c-indium sesquioxide, Ga_In, In site with S6 symmetry, charge state +2
functional: r2SCAN
remark: rough, as an atom is too loosely held to be harmonic
spring constant along the Ga–O axis for each of the 2 nearest O atoms: 9.9 eV/Å²
Ga–O stretching force constant for the 3rd nearest O atom: 11.0 eV/Å²
spring constant along the line from gallium to the 4th closest oxygen atom: 0.6 eV/Å²
spring constant along the line from gallium to the 5th closest oxygen atom: 0.4 eV/Å²
spring constant along the line from gallium to the 6th closest oxygen atom: 0.6 eV/Å²